First-principles data

[PBEsol] CrMoN₂ [R3̄m, #166] (remark: not the ground state): net magnetization = 0.7 μB/atom
[mBJ] Mg3In2GeO8 [Cm], on the lattice of Cd3In2GeO8: calculated VBM–CBM gap = 3.1 eV